{"formula": "BaCaZnBiAs", "sg": "Cmc21", "xc": "MACE-MPA-0+D3(BJ) (machine-learned potential)", "remark": "doubtful: the cell and its end members may not have kept one structure", "energy of mixing from BaCaZnBi2 and BaCaZnAs2 in the Cmc21 structure [meV/atom]": 36.03}